At the PBE level, LaIrSi$_{3}$ in I4mm shows a net magnetization of 0.00 μB per atom. According to PBE, Ni9As in P4/m has an E$_{f}$ of -0.05 eV/atom. According to a test of r²SCAN+U's magnetic order (no splitting calculated), wurtzite CoO in P63mc has an average altermagnetic spin splitting (HSE06) of 0.000 eV. According to r2SCAN, NaNpF$_{6}$ in Fm$\bar{3}$m has a ρ of 3.79 g/cm^3, an energy relative to competing phases of -12 meV atom⁻¹ and an atomisation energy per atom of 4.83 eV/atom. According to HSE06+D3, Pd$_{2}$IBr$_{3}$ in C2 has an E$_{f}$ of -0.38 eV/atom. At the r²SCAN+rVV10 level, CuNb2S4 in P3m1 shows an E$_{f}$ of -1.11 eV/atom. According to PBE, Hf2Ru3RhSi2 in Pn-3m has an atomic volume of 14.9 Å^3/atom. According to r²SCAN+U, Li2Cr3NbO8 in P63mc has a ρ of 4.59 g/cm^3 and an energy relative to competing phases of 4 meV atom⁻¹. According to r²SCAN+rVV10, NaBaAs in Pnma has a ρ of 4.40 g/cm^3 and an atomisation energy per atom of 3.22 eV/atom. At the PBE level, K$_{3}$Ta$_{3}$O$_{6}$(BO$_{3}$)$_{2}$ in P$\bar{6}$2m shows a shear modulus of 60 GPa and a modulus of elasticity of 160 GPa. According to r2SCAN, TaNiPt in Pbcm has an atomic volume of 14.7 Å^3/atom. At the r²SCAN+rVV10 with independent particles and HSE06's gap, at 589 nm level, Rb$_{2}$NaLiTe$_{2}$ in P$\bar{4}$m2 (gap: HSE06, wavelength: 589, thickness: 500) shows a sub-direct-gap refractive index n(589 nm) of 2.18 and a refractive-index anisotropy Δn at 589 nm (when below the direct energy gap) of 0.015. According to r²SCANh, Heusler Ru$_{2}$TiSn has a calculated energy band gap of 0.63 eV. At the r2SCAN level, Ni4Zn in I4/m shows an E$_{f}$ of -0.08 eV/atom. At the r2SCAN level, Sc$_{2}$Ni$_{2}$Pb in P4/mbm shows a ρ of 7.93 g/cm^3, an atomisation energy per atom of 4.51 eV/atom and a DOS at the Fermi level of 0.74 per eV per atom. According to HSEsol, KTaS3 in Cmc21 has a calculated smallest direct gap of 1.65 eV, a ρ of 3.87 g/cm^3 and an energy relative to competing phases of 26 meV atom⁻¹.